First-principles data

## tetragonal ordered HfSiSe0.5S0.5 [P4mm], +1.5% uniaxial strain along [001], other dimensions held
MACE-MPA-0 (machine-learned potential) results
strain energy Es: 1.831 meV atom⁻¹
σ (uniaxial, tension positive): 2.106 GPa